At the DFT-r2SCAN level, the (011) face of orthorhombic CsTl [Fddd, no. 70] (Cs termination above Cs and Cs, from the bulk band edges) shows an electron affinity of 1.36 eV.
At the DFT-r2SCAN level, V_Ni[0] in monoclinic NbNi4P16 [C2/c, no. 15] (at (0.25, 0.06, 0.13), Wyckoff 8f, μ_Ni at the Ni-rich limit) shows a formation energy of 2.95 eV.
According to DFT-HSE06, As on Si's site in Si5O(PO4)6 [R-3] (site 6c at 0 0 0.18) has a transition level above valence band (+1/-1) of 3.86 eV and a transition level below conduction band (+1/-1) of 3.99 eV.
According to DFT-r2SCAN, the (001) surface of CrTa2O6 [P42/mnm] (ending in half a plane of CrO2 over TaO2) has a moment within spheres of topmost atoms (Cr) of 3.21 μB.